β-ZrF$_{4}$ (100) surface, reaction ZrCl2* + F* + SiCl4(g) → ZrCl3* + SiFCl3(g) at a top Zr atom (originally bonded to 6 F), 1.54 nm² supercell / rev-vdW-DF2//r2SCAN+rVV10 (remark: not checked against measurements; a state may be metastable) / energy of reaction for ligand uptake 0.11 eV